Computed values

With r2SCAN, we obtain for BiSbIn2O6 (space group Pmn21) (-1% uniaxial strain along [001]) a static ε$_{r}$ of 27.3.
Calculations on CaNiF$_{6}$ (space group R$\bar{3}$) (+4.5% [1$\bar{1}$00] uniaxial strain) with PBEsol yield a static ε$_{r}$ of 6.1.
Calculations on Na$_{2}$CdSTe (space group P3m1) with SOGGA yield a static ε$_{r}$ of 11.4.
Calculations on NaCu$_{3}$Se$_{2}$ (space group P$\bar{3}$m1) with PBEsol (remark: doubtful) yield a static ε$_{r}$ of 13.2.
With PBEsol, we obtain for Ag$_{2}$HPS$_{4}$ (space group P1) a static ε$_{r}$ of 10.5.
Calculations on PbCd$_{2}$SeS$_{2}$ (space group Cm) with PBEsol yield a static ε$_{r}$ of 11.4.
Calculations on ordered Zn$_{1.5}$Cd$_{0.5}$As$_{2}$O$_{7}$ (space group P1) with PBEsol yield a static ε$_{r}$ of 14.2.
With r2SCAN, we obtain for ordered NaSn$_{0.5}$Ge$_{0.5}$Cl$_{3}$ (space group R3) a static ε$_{r}$ of 5.3.
Calculations on ordered SrBr$_{0.75}$Cl$_{1.25}$ (space group Pm) (sheared by +5.4% between the [100] and [010] axes) with PBEsol yield a static ε$_{r}$ of 6.3.
Calculations on BaPtWO6 (space group P312) with r2SCAN+D3(BJ) yield a static ε$_{r}$ of 14.1.
Calculations on PdPbF6 (space group R-3) (-2% biaxial strain in the (0001) plane) with r2SCAN yield a static ε$_{r}$ of 10.3.
Calculations on LiBiOSe (space group P4/nmm) (under biaxial strain of -2.25% in the (001) plane, other dimensions fixed) with r2SCAN+D3(BJ) yield a static ε$_{r}$ of 40.8.